an isolated pair of neutral Li and Sc atoms (lowest electronic state found, spin-unrestricted) was studied in scalar-relativistic CCSD(T) (remark: unlike r2SCAN's), where its net number of unpaired spins (0.15 Å apart) equals 2.